PET-OMAD-S (machine-learned potential) predicts that B3Sb2As (space group Imm2) has a polycrystalline shear modulus in the Voigt-Reuss-Hill approximation of 76.09 GPa, a Hill-averaged Young's modulus of 184.8 GPa, a highest Γ-point phonon frequency of the simulation cell of 651.9 cm⁻¹, an enthalpy of mixing ΔH_mix from the F-43m end members BAs and BSb of 31.55 meV atom⁻¹, a Poisson's ratio (Voigt–Reuss–Hill average) of 0.215 and a vL (polycrystal) of 5.933 km/s.

MACE-MPA-0 (machine-learned potential) gives rock-salt LaTe (-1.5% equibiaxial strain in (111)) (remark: without LO-TO splitting) an ω_max(Γ) of 137 cm⁻¹.

DFT (r2SCAN) gives Hf2MoNbN4 (space group I-4m2) a volumetric mass density of 11.32 g/cc, an average nearest-neighbor distance of 2.205 angstrom, a unit cell dimension a of 4.466 angstrom, a c lattice constant of 8.852 angstrom and an average Mo-site bond length (6 nearest neighbors) of 2.234 angstrom.

RPBE predicts that Ga2AlP3 (space group I-4m2) has a reciprocal of the direction-averaged inverse hole effective mass of 0.246 m_e.